Calculated properties

Formula; Space group; Case; Method; Result; observed
MgAl3SiAs5; C2221; temperature: 300; DFT (r2SCAN); phonon thermal conductivity along the c axis at room temperature from r2SCAN Boltzmann transport calculations 35.81 W m⁻¹ K⁻¹; -
2H delafossite CuAlO2; -; temperature: 300, grain: 1000; DFT (r2SCAN); phonon thermal conductivity along the c axis at room temperature from r2SCAN Boltzmann transport calculations 79.73 W m⁻¹ K⁻¹; CuAlO2 (delafossite, R-3m): thermal conductivity 3.5 W/(m K) (298 K, bulk material)
InGa3Se4; Pnma; temperature: 300; r2SCAN+rVV10; phonon thermal conductivity along the c axis at room temperature from r2SCAN Boltzmann transport calculations 2.56 W m⁻¹ K⁻¹; -
RaTe; Fm-3m; temperature: 300; DFT (r2SCAN); phonon thermal conductivity along the c axis at room temperature from r2SCAN Boltzmann transport calculations 5.09 W m⁻¹ K⁻¹; -
Al2GeTe; I-42d; temperature: 300; r2SCAN+rVV10; phonon thermal conductivity along the c axis at room temperature from r2SCAN Boltzmann transport calculations 21.48 W m⁻¹ K⁻¹; -
BeAl5C2N3; R3m; temperature: 300; r2SCAN+rVV10; phonon thermal conductivity along the c axis at room temperature from r2SCAN Boltzmann transport calculations 33.32 W m⁻¹ K⁻¹; -
BeAlAsSe; R3m; temperature: 300, grain: 20; r2SCAN+rVV10; phonon thermal conductivity along the c axis at room temperature from r2SCAN Boltzmann transport calculations 45.34 W m⁻¹ K⁻¹; -
Be2Al2CSeS2; P-4m2; temperature: 300; DFT (r2SCAN); "phonon thermal conductivity along the c axis at room temperature from r2SCAN Boltzmann transport calculations 34.32 W m⁻¹ K⁻¹; r2SCAN isotope effect P = (κ_pure − κ_nat)/κ_nat on the lattice thermal conductivity at room temperature 16.2 %"; -